Si on F's site in CaF2 (space group Fm-3m) was studied in r2SCAN with HSE06 band edges (remark: the host's gap may be too narrow), where its (2+/+) CTL above the VBM equals 5.73 eV, its (2+/+) CTL below the CBM equals 3.71 eV, its (-/2-) CTL above the VBM equals 7.75 eV, its (-/2-) CTL below the CBM equals 1.70 eV, its (2-/3-) CTL above the VBM equals 8.03 eV and its (2-/3-) CTL below the CBM equals 1.41 eV.